DFT results

When MnO4Pt (space group Cmmm) is calculated with DFT-PBE, the electronic density of states near the Fermi level (within about 0.2 eV) is 0.306 states/eV per atom, the spin polarisation in the vicinity of the Fermi level is 42.59 % and the largest local spin magnetic moment μ_spin is 2.496 μ_B.
When N4Ti2WZr (space group P2/m) is calculated with PW91, the electronic density of states near the Fermi level (within about 0.2 eV) is 0.423 states/eV per atom.
When MnSe (space group Fm-3m) is calculated with DFT-PBE (remark: not the ground state), the electronic density of states near the Fermi level (within about 0.2 eV) is 0.490 states/eV per atom, the average vF is 5.148 10⁵ m/s, the spin polarisation in the vicinity of the Fermi level is -1.17 %, the VRH shear modulus G is 33.45 GPa, the aggregate Young's modulus Y (VRH) is 82.94 GPa and the elastic modulus C11 is 103.7 GPa.
We ran DFT-PBEsol on Fe2CoPt3Ni2 (space group Pmm2) (+0.5% biaxial strain in the (001) plane) (remark: doubtful) and found that its electronic density of states near the Fermi level (within about 0.2 eV) is 0.761 states/eV per atom, its spin polarisation in the vicinity of the Fermi level is -52.35 % and its ΔE vs. the undeformed cell is 0.709 meV per atom.
We ran DFT-PBE on ordered Zr0.5Ti0.5N (space group R-3m) (biaxial ε∥ = -1.6%, (0001) plane) and found that its electronic density of states near the Fermi level (within about 0.2 eV) is 0.371 states/eV per atom.
When AlAsIn2Sb2 (space group F222) ((001)-plane biaxial strain: +3%, cell clamped out of plane) is calculated with DFT (LDA), the electronic density of states near the Fermi level (within about 0.2 eV) is 0.419 states/eV per atom.
When NaMg4Sc (space group F-43m) (-2.4% uniaxial strain along [111]) is calculated with DFT-PBE, the electronic density of states near the Fermi level (within about 0.2 eV) is 0.783 states/eV per atom.
We ran DFT-PBEsol on TaMo3 (space group Cmmm) and found that its electronic density of states near the Fermi level (within about 0.2 eV) is 0.467 states/eV per atom and its average vF is 7.156 10⁵ m/s.
When ordered Sn0.125Si0.875 (space group P3m1) (biaxial ε∥ = +1%, (0001) plane) is calculated with DFT-PBEsol, the electronic density of states near the Fermi level (within about 0.2 eV) is 0.095 states/eV per atom, the ΔE vs. the undeformed cell is 2.683 meV per atom and the average in-plane normal stress (+ tensile, − compressive) is 1.933 GPa.
We ran DFT-PBE on CoFe2Ni (space group P4/mmm) and found that its electronic density of states near the Fermi level (within about 0.2 eV) is 1.206 states/eV per atom, its spin polarisation in the vicinity of the Fermi level is -74.34 % and its largest local spin magnetic moment μ_spin is 2.771 μ_B.
When BaCuO4Pb (space group I4mm) (biaxial ε∥ = +0.75%, (100) plane) is calculated with DFT (LDA), the electronic density of states near the Fermi level (within about 0.2 eV) is 0.407 states/eV per atom.
When NiW (space group P4/mmm) (sheared by +2.4% between the [100] and [001] axes) is calculated with AM05, the electronic density of states near the Fermi level (within about 0.2 eV) is 0.907 states/eV per atom, the ΔE vs. the undeformed cell is 4.184 meV per atom and the tangential stress is 4.322 GPa.